Simulation summary

Crystal  Case  Theory  Remark  Result
amorphous gallium-zinc oxide (5:1 Ga:Zn)  21 non-hydroxyl O atoms (those within 4 Å of the defect) at an O vacancy holding two H (charge +2; as one H on metal and a hydroxyl; the missing O was bonded to 3 Ga; nearest metals Ga at 1.9 Å, Ga at 2.0 Å, Ga at 2.1 Å, Zn at 3.0 Å and Ga at 3.1 Å)  r2SCAN  not checked against measurements; a learned potential made the glass; without the cell's charged background, about 0.2 eV higher per unit of positive charge  average initial-state O 1s core-level binding energy shift relative to the same atoms in the defect-free structure 0.16 eV
a-InGaZnO (In:Ga:Zn = 1:2:1)  19 O atoms (those within 4 Å of the defect) at an O vacancy with one H 3.5 Å away (charge -1; as H on metal; the missing O was bonded to 1 In and 2 Ga; the metals nearest to the vacant site are In at 1.5 Å, Ga at 1.7 Å, In at 2.6 Å, Ga at 2.9 Å and Ga at 3.2 Å)  r2SCAN  not checked against measurements; a learned potential made the glass; metals trap two of the electrons, and in HSE06 such forms are almost never as stable as charge +1; without the cell's charged background, about 0.2 eV higher per unit of positive charge  average initial-state O 1s core-level binding energy shift relative to the same atoms in the defect-free structure -0.27 eV
amorphous indium-zinc oxide (1:3 In:Zn)  10 non-hydroxyl O atoms (those within 4 Å of the defect) at interstitial H (charge -1; as a hydroxyl; nearest metals Zn at 2.5 Å, Zn at 2.6 Å, Zn at 2.7 Å, Zn at 2.7 Å and Zn at 2.8 Å)  r2SCAN  not checked against measurements; a learned potential made the glass; it may ionize in a larger cell; metals trap two of the electrons, and in HSE06 such forms are almost never as stable as charge +1; includes a lasting rearrangement of the glass; without the cell's charged background, about 0.2 eV higher per unit of positive charge  average initial-state O 1s core-level binding energy shift relative to the same atoms in the defect-free structure -0.08 eV
a-InGaZnO (In:Ga:Zn = 2:1:3)  90 O atoms, undefected host, quenched structure no. 7  r2SCAN  not checked against measurements; a learned potential made the glass  initial-state ΔBE(O 1s), avg. of the 6 atoms bonded to 1 Ga + 2 Zn vs. avg. of all O -0.21 eV; initial-state ΔBE(O 1s), avg. of the 3 atoms bonded to 2 In + 1 Ga vs. avg. of all O -0.25 eV; mean initial-state O 1s BE shift from the all-site mean for the 8 sites with 2 In, 1 Ga and 1 Zn nearest neighbours 0.12 eV; initial-state ΔBE(O 1s), avg. of the 5 atoms bonded to 2 In + 1 Zn vs. avg. of all O -0.27 eV; initial-state ΔBE(O 1s), avg. of the 13 atoms bonded to 2 In + 2 Zn vs. avg. of all O 0.12 eV; initial-state ΔBE(O 1s), avg. of the 6 atoms bonded to 3 In + 1 Zn vs. avg. of all O -0.08 eV
amorphous InGaZnO4  15 O atoms (those within 4 Å of the defect) at an O vacancy holding one H (charge -1; as H on metal; the missing O was bonded to 3 In; nearest metals In at 1.7 Å, In at 1.8 Å, In at 2.2 Å, Zn at 3.1 Å and In at 3.2 Å)  r2SCAN  not checked against measurements; a learned potential made the glass; it may ionize in a larger cell; metals trap two of the electrons, and in HSE06 such forms are almost never as stable as charge +1; without the cell's charged background, about 0.2 eV higher per unit of positive charge  average initial-state O 1s core-level binding energy shift relative to the same atoms in the defect-free structure -0.15 eV
amorphous In-Ga oxide (In:Ga = 1:5)  11 O atoms (those within 4 Å of the defect) at an O vacancy (charge +2; the missing O was bonded to 3 Ga; nearest metals Ga at 1.6 Å, Ga at 2.0 Å, Ga at 2.1 Å, In at 2.9 Å and Ga at 3.6 Å)  r2SCAN  not checked against measurements; a learned potential made the glass; without the cell's charged background, about 0.2 eV higher per unit of positive charge  average initial-state O 1s core-level binding energy shift relative to the same atoms in the defect-free structure 0.36 eV
a-InGaZnO (In:Ga:Zn = 1:4:1)  12 O atoms (those within 4 Å of the defect) at an O vacancy (charge +2; the missing O was bonded to 3 Ga; nearest metals Ga at 1.7 Å, Ga at 2.3 Å, Ga at 2.3 Å, Ga at 3.4 Å and Ga at 3.6 Å)  r2SCAN  not checked against measurements; a learned potential made the glass; without the cell's charged background, about 0.2 eV higher per unit of positive charge  average initial-state O 1s core-level binding energy shift relative to the same atoms in the defect-free structure 0.26 eV
a-InGaZnO (In:Ga:Zn = 3:2:1)  10 non-hydroxyl O atoms (those within 4 Å of the defect) at interstitial H (charge -1; as a hydroxyl; nearest metals Ga at 2.6 Å, Ga at 2.6 Å, In at 2.6 Å, Ga at 2.6 Å and In at 2.7 Å)  r2SCAN  not checked against measurements; a learned potential made the glass; it may ionize in a larger cell; metals trap two of the electrons, and in HSE06 such forms are almost never as stable as charge +1; without the cell's charged background, about 0.2 eV higher per unit of positive charge  average initial-state O 1s core-level binding energy shift relative to the same atoms in the defect-free structure -0.05 eV
amorphous In-Zn oxide (In:Zn = 2:1)  12 O atoms (those within 4 Å of the defect) at an O vacancy holding one H (charge +1; as H on metal; the missing O was bonded to 3 In; nearest metals In at 1.7 Å, In at 2.0 Å, In at 3.3 Å, Zn at 3.5 Å and In at 3.6 Å)  r2SCAN  not checked against measurements; a learned potential made the glass; includes a lasting rearrangement of the glass; without the cell's charged background, about 0.2 eV higher per unit of positive charge  average initial-state O 1s core-level binding energy shift relative to the same atoms in the defect-free structure -0.17 eV